Calculated properties

PBEsol run on Cd₃BeS₄(100) surface (I4̄2m), 5.6 Å thick film finished: surface energy σ = 1.11 J/m^2
WC run on BeK₄P₂(112̄0) surface (R3̄m), 11.0 Å thick film (remark: doubtful: it includes the strain energy of another functional's geometry) finished: surface energy σ = 0.41 J/m^2
PBEsol run on NiAuAgIn2 (P3m1) finished: C33 = 173.6 GPa, C44 = 33.95 GPa, Poisson's ratio (Hill) = 0.389, polycrystalline longitudinal sound velocity = 3.618 km s⁻¹, transverse elastic wave velocity in the polycrystal = 1.544 km s⁻¹, θD^el = 196.1 K
r²SCAN+D3(BJ) run on SnTiHf₂S₈ (P3m1), neutral S vacancy (VS) (site 4 of 8), 36-atom simulation cell finished: net μ_spin per cell = 1.955 Bohr magnetons, highest spin moment of any atom = 0.534 Bohr magnetons